With DD-PBE0 on HSE06 geometries, we obtain for a Si_Hf-Cu_i pair in monoclinic HfO2 [P21/c] (charge +2, spin 1/2, about C1 symmetry, nucleus: Cu with 5 O at 1.91 to 2.24 Å, 1 Si at 2.52 Å and 1 Hf at 2.74 Å, part of the defect and with the most spin) a ∫(ρ↑ − ρ↓) dV over the atom's Voronoi cell of 0.661 electrons.

With transition-state theory on rev-vdW-DF2 with r²SCAN+rVV10's prefactor, we obtain for a single In adatom on bare wurtzite ZnO(10-10) (remark: the same calculation in r2SCAN+rVV10 missed its lab check on barriers) a site-to-site jump frequency per path along the easiest direction at 25 °C of 1.6e+07 s⁻¹, a site-to-site jump frequency per path along the easiest direction at 100 °C of 1.6e+08 s⁻¹, a site-to-site jump frequency per path along the easiest direction at 250 °C of 2.2e+09 s⁻¹ and a site-to-site jump frequency per path along the easiest direction at 400 °C of 9.3e+09 s⁻¹.

Calculations on an O atom (bonded to 1 Ga and 3 Zn; 3.43 Å from the defect) at an O vacancy (charge +2; the missing O was bonded to 1 In and 3 Zn; nearest metals Zn at 2.2 Å, Zn at 2.2 Å, Zn at 2.3 Å, In at 2.4 Å and Zn at 3.0 Å) in amorphous In-Ga-Zn-O (In:Ga:Zn = 1:3:6) with DFT-r2SCAN (remark: such values missed their lab check; a learned potential made the glass; includes a lasting rearrangement of the glass; the sign means little, as η is near 1) yield a ¹⁷O quadrupolar coupling constant C_Q of -2.23 MHz and a ηQ of 0.94.

With PBE0-D3(BJ)/SMD//B3LYP-D4, we obtain for the aqueous cleavage of the Si-Si bond of Si(SiH3)(OH)2-SiH3 (a cluster model of silicon) by F⁻ (no further explicit waters, etchant at 1 mol/L, associative path) (remark: this method missed its lab check; with so few waters the barrier may be far off) a Δ‡G at 25 °C (greatest increase from the reactants or any preceding local minimum) of 25.5 kJ/mol and a per-bond log10 TST rate (rate in s⁻¹) for 1 M etchant at T = 25 °C of 8.3.